transition-state theory on rev-vdW-DF2//r2SCAN+rVV10 (no better than guessing on published processes) predicts that the initial uptake of bis(ethylbenzene)molybdenum with no inhibitor on bare Mo(110) versus bare amorphous HfO2 (precursor at 10 Pa) (remark: this method missed its lab check on sticking probabilities; first steps on ideal surfaces, not a film's selectivity; one patch of a glass that a learned potential made; this approach missed its lab check on selectivity; uptake on Mo(110) may be too high; uptake on bare HfO2 is rough) has a log10 uptake-rate selectivity of Mo(110) over bare HfO2 at 150 °C of 11.9, a log10 uptake-rate selectivity of Mo(110) over bare HfO2 at 250 °C of 10.9 and a log10 uptake-rate selectivity of Mo(110) over bare HfO2 at 350 °C of 10.1.